Computed values

## cubic perovskite KMnF3 (Pm-3m)
PBE0 results
elastic constant C33: 119 GPa
elastic constant C44: 25.5 GPa
elastic constant C66: 25.5 GPa
experiment: C44 25.6 GPa (cubic, single crystal, Brillouin scattering)